{"formula": "Sr2Ir5Si4", "sg": "Fmmm", "xc": "DFT-r2SCAN", "remark": "metallic, and in good metals electrons carry most of the heat", "bulk over shear modulus": 2.05, "longitudinal sound speed [km/s]": 4.82, "transverse sound speed [km/s]": 2.62, "mean sound speed [km/s]": 2.92, "Debye temperature [K]": 332, "minimum lattice thermal conductivity [W/(m K)]": 0.81}
{"formula": "La₂Rh₄AlGe₃", "sg": "P4̄m2, no. 115", "xc": "DFT-r2SCAN", "remark": "metallic, and in good metals electrons carry most of the heat", "bulk over shear modulus": 3.69, "longitudinal sound speed [km/s]": 4.72, "transverse sound speed [km/s]": 2.11, "mean sound speed [km/s]": 2.38, "Debye temperature [K]": 267, "minimum lattice thermal conductivity [W/(m K)]": 0.71}
{"formula": "Y4Mg5Co2", "sg": "P2/m", "xc": "DFT-r2SCAN", "remark": "metallic, and in good metals electrons carry most of the heat", "bulk over shear modulus": 2.59, "longitudinal sound speed [km/s]": 4.25, "transverse sound speed [km/s]": 2.14, "mean sound speed [km/s]": 2.40, "Debye temperature [K]": 246, "minimum lattice thermal conductivity [W/(m K)]": 0.56}
{"formula": "LiScSi₂O₆ pyroxene", "sg": "C2/c, no. 15", "xc": "DFT-r2SCAN", "bulk over shear modulus": 1.70, "longitudinal sound speed [km/s]": 8.08, "transverse sound speed [km/s]": 4.64, "mean sound speed [km/s]": 5.16, "Debye temperature [K]": 689, "minimum lattice thermal conductivity [W/(m K)]": 1.9}
{"formula": "Zr₂NiSi₃", "sg": "Fmmm, no. 69", "xc": "DFT-r2SCAN", "remark": "metallic, and in good metals electrons carry most of the heat", "bulk over shear modulus": 1.59, "longitudinal sound speed [km/s]": 7.10, "transverse sound speed [km/s]": 4.15, "mean sound speed [km/s]": 4.60, "Debye temperature [K]": 546, "minimum lattice thermal conductivity [W/(m K)]": 1.4}
{"formula": "Na₅ReO₆", "sg": "C2/m, no. 12", "xc": "DFT-r2SCAN", "bulk over shear modulus": 1.43, "longitudinal sound speed [km/s]": 5.20, "transverse sound speed [km/s]": 3.13, "mean sound speed [km/s]": 3.46, "Debye temperature [K]": 452, "minimum lattice thermal conductivity [W/(m K)]": 1.2}
{"formula": "Ca₃ScIn₄", "sg": "P4/mmm, no. 123", "xc": "DFT-r2SCAN", "remark": "metallic, and in good metals electrons carry most of the heat", "bulk over shear modulus": 1.75, "longitudinal sound speed [km/s]": 4.00, "transverse sound speed [km/s]": 2.28, "mean sound speed [km/s]": 2.53, "Debye temperature [K]": 252, "minimum lattice thermal conductivity [W/(m K)]": 0.53}
{"formula": "CaTaNbO₆", "sg": "P3̄1c, no. 163", "xc": "DFT-r2SCAN", "bulk over shear modulus": 2.12, "longitudinal sound speed [km/s]": 5.71, "transverse sound speed [km/s]": 3.07, "mean sound speed [km/s]": 3.43, "Debye temperature [K]": 431, "minimum lattice thermal conductivity [W/(m K)]": 1.2}
{"formula": "BaAg2GeS4", "sg": "I222", "xc": "DFT-r2SCAN", "bulk over shear modulus": 2.34, "longitudinal sound speed [km/s]": 3.72, "transverse sound speed [km/s]": 1.94, "mean sound speed [km/s]": 2.17, "Debye temperature [K]": 224, "minimum lattice thermal conductivity [W/(m K)]": 0.51}
{"formula": "LaRh₆SiAs₃", "sg": "P6̄m2, no. 187", "xc": "DFT-r2SCAN", "remark": "metallic, and in good metals electrons carry most of the heat", "bulk over shear modulus": 2.65, "longitudinal sound speed [km/s]": 5.47, "transverse sound speed [km/s]": 2.74, "mean sound speed [km/s]": 3.07, "Debye temperature [K]": 366, "minimum lattice thermal conductivity [W/(m K)]": 0.98}
{"formula": "Ti₂MnRh₃", "sg": "Cmmm, no. 65", "xc": "DFT-r2SCAN", "remark": "metallic, and in good metals electrons carry most of the heat", "bulk over shear modulus": 3.02, "longitudinal sound speed [km/s]": 5.67, "transverse sound speed [km/s]": 2.72, "mean sound speed [km/s]": 3.06, "Debye temperature [K]": 373, "minimum lattice thermal conductivity [W/(m K)]": 1.0}
{"formula": "HfMnGe", "sg": "P4/nmm", "xc": "DFT-r2SCAN", "remark": "metallic, and in good metals electrons carry most of the heat", "bulk over shear modulus": 1.00, "longitudinal sound speed [km/s]": 4.33, "transverse sound speed [km/s]": 2.83, "mean sound speed [km/s]": 3.11, "Debye temperature [K]": 361, "minimum lattice thermal conductivity [W/(m K)]": 0.85}
{"formula": "PrRhSn", "sg": "P6̄2m, no. 189", "xc": "DFT-r2SCAN", "remark": "metallic, and in good metals electrons carry most of the heat", "bulk over shear modulus": 3.05, "longitudinal sound speed [km/s]": 4.12, "transverse sound speed [km/s]": 1.97, "mean sound speed [km/s]": 2.21, "Debye temperature [K]": 233, "minimum lattice thermal conductivity [W/(m K)]": 0.56}
{"formula": "Nb₄PdIn", "sg": "Cmmm, no. 65", "xc": "DFT-r2SCAN", "remark": "metallic, and in good metals electrons carry most of the heat", "bulk over shear modulus": 2.76, "longitudinal sound speed [km/s]": 5.15, "transverse sound speed [km/s]": 2.55, "mean sound speed [km/s]": 2.86, "Debye temperature [K]": 326, "minimum lattice thermal conductivity [W/(m K)]": 0.83}
{"formula": "Mg₆Sn₅Bi", "sg": "Immm, no. 71", "xc": "DFT-r2SCAN", "remark": "metallic, and in good metals electrons carry most of the heat", "bulk over shear modulus": 6.02, "longitudinal sound speed [km/s]": 3.33, "transverse sound speed [km/s]": 1.23, "mean sound speed [km/s]": 1.39, "Debye temperature [K]": 144, "minimum lattice thermal conductivity [W/(m K)]": 0.39}
{"formula": "Ba2PdSn3", "sg": "Fmmm", "xc": "DFT-r2SCAN", "remark": "metallic, and in good metals electrons carry most of the heat", "bulk over shear modulus": 1.90, "longitudinal sound speed [km/s]": 3.44, "transverse sound speed [km/s]": 1.91, "mean sound speed [km/s]": 2.13, "Debye temperature [K]": 197, "minimum lattice thermal conductivity [W/(m K)]": 0.39}